With PBEsol, we obtain for a Sb dopant on a Pb site in PbS₂Sn [P4/mmm] (substitution level 1/8) (remark: doubtful) a substitution energy of 1.06 eV. Calculations on a Zr dopant on an In site (site 1 of 2) in In₂N₇Sc₃Y₂ [Imm2] (substitution level 1/4) with PBEsol (remark: doubtful: it includes the strain energy of another functional's geometry) yield a substitution energy of -4.30 eV. Calculations on MgO₂Zn [P3m1] with PBE yield a calculated widest gap near the Fermi level of 1.558 eV and a calculated gap between filled and empty levels of 1.558 eV. Measurements on Mg0.5Zn0.5O (alloy) find a band gap of 4.5 eV (film). Calculations on BeAl₂O₄ (beryllium aluminate) [P2₁/m] with PBE yield a mean distance from Al to its 4 nearest neighbours of 1.778 Å.